An O atom (bonded to 2 In, 1 Ga and 1 Zn at 1.87 to 2.43 Å) in a-InGaZnO4 at a low density of 5.24 g/cm³ (pristine, quenched model 4) was studied in r2SCAN with semicore states (remark: such values missed their lab check; a learned potential made the glass), where its quadrupole coupling C_Q of ¹⁷O equals -2.40 MHz.
Within transition-state theory on RPBE//r2SCAN+rVV10, the etch step (*O)2GeF2 + H2O(g) → (*O)GeF2(OH) + *OH (H2O breaking the Ge-O back bond; once the site has reacted with 1 HF; Ge in place of the reacting Si atom) on α-cristobalite SiO2(101) surface with 4.9 single silanols/nm² (cell area 1.63 nm²) (remark: r2SCAN+rVV10 missed its lab check on barriers) is found to have a log10 of the rate of crossing the barrier in s⁻¹ (from the gas at 1 Torr, per free site, 25 °C) of -10.5, a log10 of the rate of crossing the barrier in s⁻¹ (from the gas at 1 Torr, per free site, 250 °C) of -5.5 and a log10 of the rate of crossing the barrier in s⁻¹ (from the gas at 1 Torr, per free site, 600 °C) of -2.8.